transition-state theory on r2SCAN+rVV10 predicts that the reaction (O)2Ta(NMe2)3* + H2O → (O)2Ta(NMe2)2(OH)* + HNMe2 (co-reactant's ligand exchange; following O-H* + Ta(NMe2)5 → O-Ta(NMe2)4* + HNMe2 and then O-H* + O-Ta(NMe2)4* → (O)2Ta(NMe2)3* + HNMe2; the grafted Ta is bonded to two O of the surface) on amorphous SiO2 with a surface OH density of 4.1 nm⁻² (1.45 nm² surface cell) (remark: this method missed its lab check on barriers; a higher saddle may lie on the way; one patch of a glass that a learned potential made) has a log10 reaction rate (s⁻¹ per free site, from the gas, 1 Torr, 300 °C) of 4.6, a log10 reaction rate (s⁻¹ per free site, from the gas, 1 Torr, 400 °C) of 4.2, a common logarithm of the rate coefficient in s⁻¹ for reaction from the adsorbed state at T = 100 °C of 6.2, a common logarithm of the rate coefficient in s⁻¹ for reaction from the adsorbed state at T = 200 °C of 7.4, a common logarithm of the rate coefficient in s⁻¹ for reaction from the adsorbed state at T = 300 °C of 8.3 and a common logarithm of the rate coefficient in s⁻¹ for reaction from the adsorbed state at T = 400 °C of 8.8.
transition-state theory on RPBE//r2SCAN+rVV10 gives the etch step (*Si)2(*SiH)Si(OH) + HBr(g) → (*Si)2(*SiH)SiBr + H2O(g) (HBr replacing OH) on half-OH, half-H terminated Si(100)-(2×1) surface (one of each per dimer, every OH on the same side of the row) (surface unit cell of 1.18 nm²) (remark: r2SCAN+rVV10 missed its lab check on barriers; a higher saddle may lie on the way; the saddle covers only a later part of the step; the surface is metastable, as it has a lower form) a log10 of the rate per empty site in s⁻¹ for gas-phase reactant at 1 Torr crossing the barrier at 25 °C of -10.6, a log10 of the rate per empty site in s⁻¹ for gas-phase reactant at 1 Torr crossing the barrier at 250 °C of -5.4 and a log10 of the rate per empty site in s⁻¹ for gas-phase reactant at 1 Torr crossing the barrier at 600 °C of -2.5.
transition-state theory on HSE06-D3(BJ)//r2SCAN+rVV10 gives the etch step (*Ge)GeCl3 + HF(g) → *GeH + GeCl3F(g) (HF breaking the last Ge-Ge back bond) on Ge(111) with a monolayer of H (one on each outermost Ge atom) (1.25 nm² supercell) (remark: r2SCAN+rVV10 missed its lab check on barriers) a log10 reaction rate (s⁻¹ per free site, from gas, 1 Torr, 25 °C) of -33.7, a log10 reaction rate (s⁻¹ per free site, from gas, 1 Torr, 250 °C) of -18.1, a log10 reaction rate (s⁻¹ per free site, from gas, 1 Torr, 600 °C) of -9.7, a common logarithm of the rate coefficient in s⁻¹ for crossing the barrier from the adsorbed state at 25 °C of -27.9 and a common logarithm of the rate coefficient in s⁻¹ for crossing the barrier from the adsorbed state at 250 °C of -11.0.